DFT results

1. Al2Ga2PSb3 [Pm], Sn substituting for Sb (site 3 of 3), 16.7% Sn doping: PBE theoretical occupied-unoccupied gap 0.000 eV
2. Cd3SSeTe [P3m1], Ga substituting for Cd (site 6 of 6), 1 out of 18: PBEsol (remark: doubtful: the moment doesn't fit the electron count, so bands are partly filled on this k-mesh) theoretical occupied-unoccupied gap 0.000 eV
3. ordered Hf0.5Zr0.5Se2 [P-3m1], neutral Zr vacancy, 24-atom host supercell: LDA theoretical occupied-unoccupied gap 0.000 eV
4. Pb6S7Sn [R-3m], P substituting for S (site 1 of 4), 14.3% P doping: PBE theoretical occupied-unoccupied gap 0.000 eV
5. ordered GaSb0.25As0.75 [P-43m]: PBEsol theoretical occupied-unoccupied gap 0.000 eV
6. ordered In0.25Ga0.75Te [P3m1], neutral Te vacancy (site 1 of 4), 32-atom host supercell: PBE+D3 theoretical occupied-unoccupied gap 0.000 eV
7. Ta2Nb3P5 [P-6m2], neutral P vacancy (site 3 of 3), 30-atom cell: PBEsol theoretical occupied-unoccupied gap 0.000 eV
8. Cs2PdBr4 (cesium tetrabromopalladate(II)) [P4/mmm], Se substituting for Br, 1 out of 16: HSE06@PBE theoretical occupied-unoccupied gap 1.385 eV, total spin moment ms of the cell 1 μB, maximum site-projected spin moment 0.329 μB
9. Al3O6Sc [P-3m1], neutral Sc vacancy, 40-atom host supercell: B3LYP theoretical occupied-unoccupied gap 0.000 eV, total spin moment ms of the cell 3 μB, maximum site-projected spin moment 0.391 μB
10. PbHgSTe [R3m]: PBE+D3 theoretical occupied-unoccupied gap 0.000 eV
11. Si (silicon) [I41/amd], neutral vacancy, (001)-oriented, in-plane biaxial strain of -0.8%, supercell size 32 atoms: RPBE theoretical occupied-unoccupied gap 0.000 eV
12. Ba2Ge [Pnma]: r2SCAN theoretical occupied-unoccupied gap 0.185 eV
13. GaSeTeTl [P-6m2], Sb substituting for Te, 1 out of 8: RPBE+D3 theoretical occupied-unoccupied gap 0.000 eV
14. Sb2Te3 (antimony telluride) [R-3m], neutral interstitial Li atom, 35-atom host supercell: PBE+D3(BJ) theoretical occupied-unoccupied gap 0.000 eV
15. GeSb2Te4 (GST124) [R3m]: LAK theoretical occupied-unoccupied gap 0.137 eV
16. Bi2Mg2Sr [P-3m1], neutral Mg vacancy, 30-atom host supercell: PBEsol theoretical occupied-unoccupied gap 0.000 eV
17. CGe2Si2Sn [P3m1], neutral Sn-on-Ge antisite (next to 4 Si), 24-atom host supercell: optB86b-vdW theoretical occupied-unoccupied gap 0.000 eV
18. tellurium-I, neutral interstitial O atom, 27-atom host supercell: PBE+D3(BJ) theoretical occupied-unoccupied gap 0.022 eV
19. ordered Si0.5Ge0.5 [P3m1], P substituting for Ge, 1 out of 18: PBEsol theoretical occupied-unoccupied gap 0.000 eV
20. Al2GaN3 [P63mc], Si substituting for Ga, 25% Si doping: HSE06 theoretical occupied-unoccupied gap 0.000 eV
21. AsBrMg2 [R3m]: PBEsol theoretical occupied-unoccupied gap 0.045 eV
22. Pb3GeTeSe3 [Cm], Cl substituting for Se (6-fold site), 8.33% Cl: PBE theoretical occupied-unoccupied gap 0.000 eV
23. AlInSeTe [P3m1], Sb substituting for Se (next to 3 Al), 25% Sb doping: rev-vdW-DF2 theoretical occupied-unoccupied gap 0.000 eV
24. half-Heusler TiPtGe [F-43m], neutral Ge vacancy, 24-atom cell: rVV10 theoretical occupied-unoccupied gap 0.000 eV
25. In4PAs3 [P-4m2], Cd substituting for In (next to 2 As and 2 P), 1 in 16: PBEsol theoretical occupied-unoccupied gap 0.000 eV
26. Ge11Si [P3m1], neutral Si-on-Ge antisite (site 8 of 11), 48-atom host supercell: r2SCAN theoretical occupied-unoccupied gap 0.020 eV
27. ordered Sn0.25Ge0.75 [P1]: PBEsol theoretical occupied-unoccupied gap 0.000 eV
28. Ge3Si8Sn [P3m1], neutral Si vacancy (site 5 of 8), 36-atom host supercell: optB88-vdW theoretical occupied-unoccupied gap 0.000 eV
29. ordered In0.5Ga1.5S3 [R3]: LDA (remark: doubtful: the result may owe much to the strain of another method's geometry) theoretical occupied-unoccupied gap 0.018 eV
30. ordered HgTe0.75Se0.25 [P-43m]: WC theoretical occupied-unoccupied gap 0.000 eV
31. CdP2 [Pna21], neutral Cd vacancy, 24-atom cell: HSE06+D3(BJ) theoretical occupied-unoccupied gap 0.000 eV, total spin moment ms of the cell 2 μB, maximum site-projected spin moment 0.257 μB
32. Hg3STe2 [P3m1], vanadium substituting for Hg (next to 4 Te), 1 out of 12: r2SCAN0 (remark: doubtful: the moment doesn't fit the electron count, so bands are partly filled on this k-mesh) theoretical occupied-unoccupied gap 0.000 eV, total spin moment ms of the cell 2.5 μB, maximum site-projected spin moment 2.451 μB